An O atom (neighbours In at 2.17 Å (which has 5 O), In at 2.20 Å (5 O), In at 2.29 Å (5 O), In at 2.45 Å (5 O); 2.4 Å from the defect) at an O vacancy (charge +2; the missing O was bonded to 3 In; nearest metals In at 2.5 Å, In at 2.6 Å, In at 2.6 Å, In at 3.4 Å and In at 3.4 Å) in amorphous indium-zinc oxide (5:1 In:Zn) was studied in DFT (r2SCAN) (remark: not checked against measurements; a learned potential made the glass; without the cell's charged background, about 0.2 eV higher per unit of positive charge; with the core hole its sign may differ), where its initial-state O 1s binding-energy shift (relative to its element's mean in the defect-free film) equals 0.98 eV and its initial-state O 1s binding-energy shift (relative to the same atom without the defect) equals 0.69 eV.
Within r2SCAN+rVV10, the reaction Zn(C2H5)2(g) → ZnC2H5* + C2H5* (dissociative adsorption) at two atoms of one trimer (bare As and bare As) on clean InAs(111)B(2×2) slab (surface supercell of 1.92 nm²) is found to have a Zn-As distance at the transition state (a bond that the reaction forms) of 3.23 Å, a C-As distance at the transition state (a bond that the reaction forms) of 2.38 Å, a Zn-C distance at the transition state (a bond that the reaction breaks) of 2.24 Å and a lower bound on the transition state's imaginary frequency of 152 cm-1.
Within r2SCAN+rVV10, the band of the rock of NH2 bonded to two Mo (mixed with the twist of NH2 bonded to two Mo; the lower in wavenumber of 2 such; one mode per cell) at the reacting site after the step NH3 → NH2* + H* (NH3 dissociates at a bond to H) on Mo(110), with half a layer of O in threefold hollows (2×1) (1.1 nm² cell) (remark: such values missed their lab check in r2SCAN+rVV10; the product may have lower forms) is found to have a harmonic wavenumber of 663 cm-1 and a harmonic wavenumber with D in place of H of 483 cm-1.
Within LAK on r2SCAN geometries, an O atom (bonded to 1 In and 2 Ga; 3.11 Å from the defect) at an O vacancy (charge +2; the missing O was bonded to 3 In and 1 Zn; nearest metals Zn at 2.0 Å, In at 2.2 Å, In at 2.6 Å, Zn at 2.8 Å and In at 3.2 Å) in amorphous In-Ga-Zn oxide (In:Ga:Zn = 2:1:2) (remark: such values missed their lab check; a learned potential made the glass) is found to have a quadrupole coupling C_Q of ¹⁷O of 4.35 MHz.